Simulation summary

Formula; Symmetry; Functional; Result
Y2MnNpO8; C2/m, no. 12; r²SCAN; total magnetic moment per atom 0.00 μ_B/atom
TaNbRhIr; I-4m2; r²SCAN; calculated band-gap energy (incl. SOC) 0.00 eV
Rb2Sr(SeO4)2; R-3m, no. 166; r²SCAN; effective mass of electrons 0.54 m0
C14H9Cl2N; P-1, no. 2; r2SCAN+rVV10; "mean Bader effective charge QB of C 0.09 e; mean Bader effective charge QB of H 0.07 e; mean Bader effective charge QB of N -1.31 e; mean Bader effective charge QB of Cl -0.28 e"
TmMo6Se8 Chevrel phase; -; r²SCAN; "wavelength of the reflectance dip 400 nm; reflectance R(λ_dip) 41 %"
Ag2ZnBr2Cl2; Pmn2_1, no. 31; r2SCAN+rVV10; effective mass of electrons 0.34 m0
MnN2O2; P21/m; r2SCAN+rVV10; total magnetic moment per atom 0.00 μ_B/atom
CaYNi4Si4; P4/mmm, no. 123; r²SCAN; "modulus of elasticity in shear 71.8 GPa; E-modulus 182 GPa; negative ratio of transverse to axial strain 0.27; D_calc 5.29 g cm⁻³; bulk modulus B 129 GPa; universal elastic anisotropy (AU) 0.21"